Task: estimate the SevenNet-0 (machine-learned potential) result for V_Y^{0} (site 2 of 2) in LaTe4Y3 (Cmmm, no. 65) (32-atom cell, from the pure elements).
Answer: formation energy E_f 0.3 eV

Q: What does rVV10 give for Cu_Te^{0} in Bi2Cu2O4Te2Y (I4/mmm, no. 139) (33-atom cell, from the pure elements)?
A: The formation energy E_f is 2.0 eV.